MgCd2TeSe2 in Cmc21 by r2SCAN+rVV10 -> net magnetization 0.0 μ_B/atom
NaLiTlMgSbSe4 in R3m, (10-17) surface plane by r²SCAN -> surface energy γ 0.3 J m-2
Cs3SiF7 in P4/mbm by HSE -> calculated band gap 8.1 eV
CsTaS3 in P21 by DD-r2SCANH with spin-orbit coupling -> calculated band gap 1.6 eV
KV2O5 in P21/m by GGA-PBEsol -> net magnetization 0.0 μ_B/atom
CrTiSbO6 in Cmm2 by r2SCAN+U -> volume 11 Å³/atom
LuZn8Co15S32 in R3m by r²SCAN -> K_0 111 GPa
Al4IrF15 in R-3c by r²SCAN -> volume 11 Å³/atom